An O atom (of a hydroxyl; neighbours Ga at 1.91 Å (which has 5 O), Ga at 2.07 Å (5 O), In at 2.31 Å (6 O); H at 1.003 Å; 1.0 Å from the defect) at interstitial H (charge +1; as a hydroxyl; nearest metals Ga at 2.3 Å, Ga at 2.5 Å, Ga at 2.6 Å, In at 2.8 Å and In at 2.9 Å) in amorphous ternary oxide containing indium and gallium in a mole ratio of 1 to 2 was studied in r2SCAN with a full core hole (remark: such values missed their lab check; a learned potential made the glass), where its chemical shift of the O K absorption edge onset vs. the same atom with the defect absent equals 2.02 eV and its O K-edge XANES centroid shift (same atom, with defect minus without) equals 1.09 eV.
Li on Al's site next to O on N's site in wurtzite AlN (space group P63mc) (charge 0, spin 1/2, about Cs symmetry, nucleus: N with 3 Al at 1.89 Å and 1 Li at 2.35 Å, with the most spin) was studied in r2SCAN on HSE06 geometries, where its ¹⁴N quadrupole coupling constant e²qQ/h equals 4.90 MHz and its Voronoi atomic spin population ρ equals 0.667 electrons.
Within HSE06 ΔSCF on r2SCAN geometries, a pair made of a Ge substitutional on Si and a Ge substitutional on Si in 4H-SiC (4H polytype, charge 0, on the Si site with 4 C at 1.89 to 1.90 Å, atom: Ge with 4 C at 1.95 to 1.97 Å, part of the defect) (remark: such values missed their lab check) is found to have a Ge 2p core-level binding energy shift relative to substitutional Ge on the Si site in charge state 0 of -0.04 eV.
A Si dangling bond (backed by two Si and one Ge, a model of the Pb1 centre) near the interface of SiO2 on Si0.75Ge0.25(001) with the in-plane lattice parameter of the Si0.75Ge0.25 fixed to that of Si (1.0 Å into the Si0.75Ge0.25 from interface 1, total charge 0, reaction: Si-H → bare Si + H on a nearby anion) was studied in HISS + transition-state theory with a kT/h prefactor (remark: one path at one site in one model; the same calculation in HSE06 missed its lab check), where its log10 of the zero-point-energy-corrected forward reaction frequency in Hz (s⁻¹) at 125 °C equals -24.7, its log10 of the zero-point-energy-corrected forward reaction frequency in Hz (s⁻¹) at 400 °C equals -9.1, its log10(k_reverse [s⁻¹]) at 125 °C, incl. ZPE equals 10.1 and its log10(k_reverse [s⁻¹]) at 400 °C, incl. ZPE equals 11.5.
Within LAK ΔSCF on r2SCAN geometries, an added Al atom (bonded to 3 O at 1.82 to 1.88 Å and 2 W at 2.69 to 2.92 Å; 0.6 Å outside the electrode's outer plane that the polarization points towards) at Al on W's site (0.6 Å outside the electrode's outer plane that the polarization points towards) in a stack of W(001)/o-Hf0.5Zr0.5O2/W(001) heterostructure with excess O at an areal density of 6.0 nm⁻² (remark: atoms' shifts narrowly missed their lab check; one small model of the interface; the stack has a lower, rebuilt form; the oxide's binding energies are probably too high) is found to have an Al 2p CEBE (zero at EF, scale calibrated to one measured line) of 73.78 eV.
Within r2SCAN on a learned potential's geometries, an added helium atom in amorphous MoN (averaged over cells) (remark: an unconverged hop may be higher; the chain of hops may not join up in DFT; a lower path may have been missed; a learned potential made the glass) is found to have a ⟨l⟩ along the easiest endless path of 2.0 Å.
The etch reaction MnCl2(s) + HNMe2(g) → MnCl(NMe2)(g) + HCl(g) of MnCl2 in its bulk form (space group R-3m) was studied in ωB97M-V//r2SCAN+rVV10 (remark: only r2SCAN+rVV10 has a lab check's verdict), where its ΔE_overall per atom removed equals 3.88 eV.
Within r²SCAN, Ti-site Hf in amorphous TiSi (unweighted average over sites) (remark: not checked against measurements; a learned potential made the glass) is found to have a substitution energy with bulk Hf and bulk Ti as reference states of 0.05 eV.
the gas-phase ligand-exchange reaction Ga(C2H5)3 + SiH3N(CH3)2 → Ga(N(CH3)2)(C2H5)2 + SiH3CH2CH3 was studied in r2SCAN-D4//ωB97X-D3(BJ) (remark: not checked against measurements), where its molar reaction enthalpy ΔrH at T = 298 K equals -23.0 kJ/mol.
Within r²SCAN, an interstitial O defect in the near-interface region of a SiO2/4H-SiC(1-100) stack (0.1 Å into the amorphous SiO2 from interface 2, bonded to 1 C + 2 Si at charge +2, bonded to 2 Si at charge -2, Fermi level at the VBM of 4H-SiC, against O2 molecules) (remark: one site in one model; its rebonding leaves an atom further out short of a bond; its depth differs with its charge; not checked against measurements) is found to have a formation energy for a defect charge of -1 of 1.38 eV and a formation energy for a defect charge of -2 of 3.06 eV.
Within r2SCAN ΔSCF on r2SCAN+rVV10 geometries, a C atom (in CH2O; bonded to 2 H and O, and to Si of the surface) of reacted HCHO (inserted into a surface Si-Si bond) on Si(100)-(2×1) slab with one OH at the same end of every dimer in a row and one H at the opposite end (adsorbate coverage of 0.85 per nm²) (remark: the surface is metastable, as it has a lower form; other products may be lower) is found to have a C 1s core ionization energy (relative to the vacuum level of the surface with no adsorbate, calibrated using one experimental peak) of 290.18 eV.
Within LAK on r2SCAN geometries, 3C-SiC (F-43m) with V on 6.25% of the Si sites (3.0×10²¹ cm⁻³) (periodic array of neutral dopants, at the undoped r2SCAN lattice, site symmetry -42m, no spin-orbit coupling) (remark: not checked against measurements; another form is close in energy, and other methods may prefer it) is found to have a ΔE_VBM (doped minus undoped, host cores aligned) of -0.227 eV, an unfolded spectral weight of the valence band maximum of 88 %, a vanadium character of the valence band edge of 4.7 %, a spin splitting at the top of the valence band (E_minority − E_majority) of 0.013 eV, a dopant-induced CB edge shift (host-core reference) of -0.046 eV and a CBM spectral weight of 81 %.